## NiAg₃ [No. 187]
EAM (force field) results
bulk elastic modulus: 110 GPa

## half-Heusler TiNiGe [F-43m]
DFT (LDA) results
bulk elastic modulus: 175 GPa

## CaMgO2 [P4/mmm]
DFT-PBEsol results
bulk elastic modulus: 131 GPa

## Na₂BrF [No. 123]
DFT-PBEsol results
bulk elastic modulus: 27 GPa